Simulation summary

| formula | space group | case | functional | remark | log10 of the solubility in I atoms per host atom (100 °C) | log10 of the solubility in I atoms per host atom (400 °C) | log10 of the solubility in I atoms per host atom (800 °C) |
|---|---|---|---|---|---|---|---|
| RuAl | Pm3̄m | iodine in an interstitial position, host Al forced off its site and replaced there by I, exposed to 1 bar I2 gas, compound formation suppressed | DFT (r2SCAN) | not checked against measurements; the lowest interstitial has a host atom off its site, which may take a high barrier to reach; the small cell strains the interstitial, raising its energy | -117.1 | -66.7 | -43.3 |
| W | Pm3̄n | vacancy-trapped iodine, minimum-energy W site, vacancies in thermal equilibrium, HI and H₂ each at 1 bar, with no compound allowed to form | RPBE on rescaled r2SCAN geometries | not checked against measurements | -76.5 | -44.7 | -29.9 |
| NiSi | Pnma | iodine in an interstitial position, I kicks out one Si and occupies its site, HI and H₂ partial pressures of 1 bar each, neglecting compound formation | DFT (r2SCAN) | not checked against measurements; the lowest interstitial has a host atom off its site, which may take a high barrier to reach; the small cell strains the interstitial, raising its energy | -100.1 | -57.9 | -38.2 |